Formula	System	Theory	Remark	Result
O vacancy with 2 added F atoms near the amorphous Al₂O₃/amorphous In₃GaZn₂O₈ interface	0.6 Å into the a-In₃GaZn₂O₈ from interface 2	HISS	one site in one model; a lower structure may be missing; not checked against measurements	passivation reaction energy referenced to F₂ molecules, with the Fermi level at mid-gap of amorphous In₃GaZn₂O₈ (negative = exothermic) -6.11 eV; passivation energy from 2 HF with H₂ as by-product, negative when exothermic, Fermi level mid-gap in amorphous In₃GaZn₂O₈ -0.03 eV
gas-phase dissociation SiMeBr → SiMe + Br	-	PBE0-D3(BJ)//ωB97X-D3(BJ)	not checked against measurements	BDE at 0 K 3.84 eV
TiN (100), bare	reaction Mo(MeCp)(CO)2(NO) → Mo(MeCp)(CO)(NO)* + CO* (Mo(MeCp)(CO)2(NO) = dicarbonyl(methylcyclopentadienyl)(nitrosyl)molybdenum), supercell area of 1.16 nm²	optB88-vdW//r2SCAN+rVV10	not checked against measurements	ΔEr for forming the adsorbed products from the non-interacting reactants -1.82 eV
amorphous mixed oxide of indium, gallium and zinc in the atomic proportions 2:1:1	O atom (bonded to 2 In and 2 Zn at 1.94 to 2.12 Å), defect-free, melt-quenched sample 4	DFT (r2SCAN)	such values missed their lab check; a learned potential made the glass	NQCC C_Q for ¹⁷O -2.64 MHz; electric field gradient asymmetry parameter 0.25